{"compound": "ordered W1.5Mo0.5Co", "space_group": "Fmm2", "system": "in the Nb3MoCo2 lattice", "method": "optB88-vdW", "theoretical E_gap [eV]": 0.00}
{"compound": "CaZrIr2", "space_group": "P4/mmm", "system": "-3% biaxial strain in the (001) plane", "method": "LDA", "density of states within about 0.2 eV of the Fermi energy [states/eV per atom]": 0.358}
{"compound": "ordered Si0.5Ge0.125Sn0.375", "space_group": "R3m", "method": "GGA-PBEsol", "density of states within about 0.2 eV of the Fermi energy [states/eV per atom]": 0.199, "Voigt–Reuss–Hill shear modulus [GPa]": 27.87, "E_VRH [GPa]": 72.27, "C11 [GPa]": 91.47, "C12 [GPa]": 40.06, "C13 [GPa]": 38.12}
{"compound": "Au3CuAg2", "space_group": "C2/m", "system": "+3% strain along [010], no Poisson relaxation", "method": "r²SCAN", "theoretical E_gap [eV]": 0.00}
{"compound": "Ca2IrZn6", "space_group": "P-3m1", "method": "GGA-PBEsol", "formation energy from the elements [eV atom⁻¹]": -0.29}
{"compound": "ordered Ga0.5Sc0.5N", "space_group": "C2/m", "method": "BEEF-vdW", "theoretical E_gap [eV]": 1.19}
{"compound": "Mg4GaSn", "space_group": "P4/mmm", "method": "HSE", "theoretical E_gap [eV]": 0.00}
{"compound": "In2S2Te", "space_group": "I41md", "method": "PET-OMAD-S (machine-learned potential)", "C44 [GPa]": 11.04, "νH": 0.246, "isotropic aggregate VP [km s⁻¹]": 2.689, "speed of sound (shear waves, polycrystal) [km s⁻¹]": 1.560, "Debye characteristic temperature from elastic data [K]": 164.3}
{"compound": "Re2Al", "space_group": "I4/mmm", "method": "MACE-MPA-0 (machine-learned potential)", "remark": "without LO-TO splitting", "highest optical phonon frequency at Γ [cm^-1]": 235}
{"compound": "ScIrGa2", "space_group": "Cmcm", "system": "at 3 GPa", "method": "HSE", "lowest optical-branch frequency at the BZ center (negative for an imaginary mode) [cm^-1]": 72.22}
{"compound": "Ca2NiSbO6", "space_group": "Fm-3m", "method": "PET-OMAD-S (machine-learned potential)", "K0 [GPa]": 163}
{"compound": "Au5Cu", "space_group": "P4/mmm", "method": "r²SCAN", "density of states within about 0.2 eV of the Fermi energy [states/eV per atom]": 0.285, "directionally averaged bare plasma frequency [eV]": 8.759, "basal-plane Drude plasma energy ħω_p [eV]": 8.876, "c-axis unscreened plasma energy [eV]": 8.521, "product of resistivity and electron mean free path, averaged over directions [10⁻¹⁶ Ω m²]": 8.645, "resistivity–mean free path product in the basal plane [10⁻¹⁶ Ω m²]": 8.367}
{"compound": "nickel diselenide", "space_group": "P-3m1", "system": "(0001) plane strained biaxially by +2.4%", "method": "PBEsol+DMFT", "largest long-lived d-shell local moment in the paramagnetic state [Bohr magnetons]": 0.095, "maximum instantaneous local moment of a d shell [Bohr magnetons]": 1.082, "quasiparticle mass enhancement 1/Z": 1.167}
{"compound": "MgCdGe2Bi3As", "space_group": "P1", "method": "GGA-PBEsol", "cell volume per atom [Å³ per atom]": 31.3}
{"compound": "Mg6GeO8", "space_group": "Fm-3m", "method": "GGA-PBEsol", "remark": "without LO-TO splitting", "highest optical phonon frequency at Γ [cm^-1]": 602}
{"compound": "LaNi3Cu2", "space_group": "P6/mmm", "system": "(0001) plane strained biaxially by -1.2%", "method": "HISS", "density of states within about 0.2 eV of the Fermi energy [states/eV per atom]": 0.277, "total energy per atom referenced to zero strain [meV per atom]": 3.331, "⟨σ∥⟩ (tension positive) [GPa]": -3.223}